First-principles data

Task: estimate the r2SCAN+rVV10 result for the (0001) face of Zr5CuBi3 in P6_3/mcm, hexagonal.
Answer: work function 3.40 eV

Q: What does r²SCAN give for ordered Hg0.8Zn0.2S in R3m, rhombohedral?
A: The heat of formation is -0.34 eV per atom.

Q: What does Boltzmann equation in r2SCAN+U give for kotoite-type Mn3(BO3)2?
A: The relative contribution of phonon coherences to the lattice thermal conductivity at 300 K (BTE, r2SCAN+U) is 11.12 % and the mean phonon Γ/ω at 300 K (r2SCAN+U BTE) is 2.79 %.

Q: What does r2SCAN+rVV10 give for Pr4SiTe3 in I4/mmm, tetragonal?
A: The atomic volume is 31.8 A^3/atom.

Task: estimate the r²SCAN result for the (210) face of Cr3Si-type Ti3Pt.
Answer: work function 3.94 eV

Task: estimate the r2SCAN+rVV10 result for SnSeS in P2_1/c, monoclinic.
Answer: largest principal value of the r2SCAN BTE lattice thermal conductivity tensor at 300 K 1.81 W/m-K

Task: estimate the r2SCAN+rVV10 result for chalcopyrite CuAlS2 in I-42d.
Answer: mass per unit volume 3.54 g/cm^3, ΔE vs. competing phases -54 meV/atom and energy of cohesion 4.47 eV per atom
Experiment gives it a density of 3.45 g/cm³.

Task: estimate the derived from AMSET without the carriers' screening of phonons (r2SCAN's bands fitted to HSE06's, with spin-orbit coupling), and from the phonons' Boltzmann equation (r2SCAN+rVV10) result for SrBi2Te4 in R-3m.
Answer: n-type zT_max at 600 K with κ_lat extrapolated from 300 K 0.171